First-principles data

alpha-BaZr(PO<sub>4</sub>)<sub>2</sub> (C2/m) by r²SCAN+rVV10 => K<sub>0</sub> 61 GPa
tetragonal CuInSiTe<sub>4</sub> (I-4) by r²SCAN+rVV10 => K<sub>0</sub> 38 GPa
monoclinic Ca<sub>5</sub>P<sub>8</sub> (C2/m) by r2SCAN => K<sub>0</sub> 56 GPa
tetragonal Ag<sub>2</sub>MgSnTe<sub>4</sub> (I-42m) by r²SCAN+rVV10 => K<sub>0</sub> 43 GPa